Calculated properties

bare (100)-oriented copper surface, surface Cu atom (bonded to 8 Cu, and to O of the adsorbate; 0.1 Å above the adsorbate-free surface's top heavy atom) beside intact adsorbed N2O, surface coverage 0.99 nm⁻² by PBEsol ΔSCF on r²SCAN+rVV10 geometries (remark: at best metastable, as a reacted form is lower) => Cu 2p3/2 binding energy (referenced to the Fermi level, calibrated to one measured line) 932.33 eV, Cu 2p3/2 CLS relative to the substrate component -0.48 eV